Simulation summary

* monoclinic HfO2(-111) fluorinated to 18.3 F atoms/nm², C atom (bonded to 3 H and Al; one of 2 alike) of intact adsorbed AlMe2Cl, adsorbed at an areal density of 0.76/nm²: HSE06 ΔSCF on r2SCAN+rVV10 geometries (remark: its lab check passed, but had no case like this; the surface is metastable, as it has a lower form; a bond of the surface opens) BE(C 1s) relative to E_vac of the surface prior to adsorption (single-line experimental calibration) 288.90 eV
* hydroxylated α-Al2O3(0001), with 15.3 bridging OH per nm², C atom (in a molecule with no bond to the surface; bonded to 3 H and C; one of 2 alike) of intact adsorbed SiMe3(NEt2), coverage 0.73 per nm²: HSE06 ΔSCF on r2SCAN+rVV10 geometries (remark: its lab check passed, but had no case like this) BE(C 1s) relative to E_vac of the surface prior to adsorption (single-line experimental calibration) 289.63 eV
* TMS-silylated amorphous SiO2 with 2.1 O-SiMe3 and 2.1 OH per nm², C atom (in C6H10; bonded to 2 H and 2 C; one of 2 alike) of reacted 3-hexyne (turned into C7H13 (with CH3 from the slab, on Si)), adsorbed at an areal density of 0.69/nm²: r2SCAN ΔSCF on r2SCAN+rVV10 geometries (remark: its lab check passed, but had no case like this; one small patch, and a learned potential made the glass; the surface is metastable, as it has a lower form; other products may be lower) BE(C 1s) relative to E_vac of the surface prior to adsorption (single-line experimental calibration) 289.56 eV
* bare monoclinic ZrO2(-111), C atom (bonded to O and W, and to O of the surface) of intact adsorbed W(CO)6, coverage 0.75 per nm²: PBEsol ΔSCF on r2SCAN+rVV10 geometries (remark: its lab check passed, but had no case like this; less sure, as electrons probably drifted into a level that the hole pulls down) BE(C 1s) relative to E_vac of the surface prior to adsorption (single-line experimental calibration) 292.06 eV
* clean Mo(110), C atom (bonded to 3 H and N) of intact adsorbed MeNH2, adsorbed at an areal density of 0.89/nm²: PBEsol ΔSCF on r2SCAN+rVV10 geometries (remark: its lab check passed, but had no case like this) C 1s core-level binding energy relative to EF (calibrated against one experimental peak) 285.84 eV
* β-Si3N4(10-10) with 4.5 NH2 and 4.5 NH per nm², C atom (bonded to 3 H and Ga; C-Ga 2.00 Å; one of 2 alike) of intact adsorbed GaMe3, coverage 0.76 per nm²: HSE06 ΔSCF on r2SCAN+rVV10 geometries (remark: its lab check passed, but had no case like this) BE(C 1s) relative to E_vac of the surface prior to adsorption (single-line experimental calibration) 287.66 eV